At the r2SCAN level, an N vacancy with added F near the interface of Al2O3 on GaN(0001) (4.1 Å into the GaN from interface 1, the Ga face, (0001), of GaN against Al2O3) (remark: one site in one model; not checked against measurements) shows an energy change upon passivation, with atoms supplied by or released as F₂ molecules and the Fermi energy at the center of the GaN bandgap (negative when exothermic) of -4.36 eV and a HF-based passivation reaction energy with 1/2 H₂ by-product (negative if exothermic), Fermi energy at mid-gap of GaN of -1.55 eV. According to r²SCAN+rVV10, the etch step (*Si)SiI3 + HI(g) → *SiH + SiI4(g) (HI breaking the last Si-Si back bond) on Si(111), with one H on each top Si atom (1.15 nm² cell) has a ZPE correction to E_ads (before reaction) of 0.02 eV and a ZPE contribution to the overall reaction energy (reactants and products both separated) of 0.07 eV. According to r²SCAN+rVV10, the band of the Si-H stretch of SiH bonded to three Ir (one mode per cell) at the reacting site after the step SiH3* → SiH2* + H* (earlier: SiH4 dissociates at its bond to H) on pristine Ir(111) slab (1.0 nm² supercell) (remark: not checked against measurements; one H had left the Si atom beforehand, which the equation doesn't show; the product may have lower forms) has an out-of-plane IR intensity per cell of 29 km/mol. At the PBEsol on r²SCAN geometries level, an extra Ca atom in phosphosilicate glass with one P to eight Si (charge 0, mean over cells) (remark: not checked against measurements; the glass is a bond-switching model; a saddle is unconfirmed; a lower path may be missing) shows a migration energy barrier to a distance of 10 Å, referenced to the lowest site of 2.46 eV. At the PBEsol ΔSCF on r²SCAN+rVV10 geometries level, a C atom (bonded to H, N and C; one of 2 alike) of intact adsorbed pyrrole on clean anatase TiO₂(101) (coverage = 0.86/nm2) (remark: not checked against measurements) shows a core-level C 1s binding-energy shift (relative to C bonded to H, N and C in gaseous pyrrole) of -0.46 eV. According to PBEsol, the band of the C-H stretch of CH bonded to two C and two Mo (the lower in wavenumber of 2 such; one mode per cell) at the reacting site after the step aniline → NHPh* + H* (aniline dissociates at a bond to H) on pristine Mo(110) slab (1.1 nm² supercell) (remark: not checked against measurements; the product may have lower forms) has an out-of-plane IR intensity per cell of 0.0 km/mol. At the rev-vdW-DF2//r²SCAN+rVV10 level, the etch step CCl4(g) → CCl3 (on 1 Ir) + Cl (on 1 Ir), where the CCl3 is held only through its Cl, with no bond from its C to the surface (CCl4 breaking its C-Cl bond) on IrO₂ (110) surface, no adsorbates (surface unit cell of 1.20 nm²) (remark: not checked against measurements) shows an E_ads before reaction (negative = bound) of -1.63 eV. At the LAK on r²SCAN geometries level, an O atom (bonded to 3 Zn at 1.87 to 1.93 Å) in a-GaZnO (Ga:Zn = 1:5) (quenched, defect-free, sample ID 5) (remark: such values missed their lab check; a learned potential made the glass) shows an oxygen-17 quadrupolar coupling C_Q of 2.48 MHz.